Simulation summary

At the r²SCAN level, HfV4Mn5 (#123) shows a states at the Fermi level per eV per atom of its element (Hf 5d) of 0.65, a states at the Fermi level per eV per atom of its element (V 3d) of 0.65 and a states at the Fermi level per eV per atom of its element (Mn 3d) of 0.37.

At the r²SCAN level, ScMo2 (#227) shows a states at the Fermi level per eV per atom of its element (Sc 3d) of 0.97 and a states at the Fermi level per eV per atom of its element (Mo 4d) of 0.81.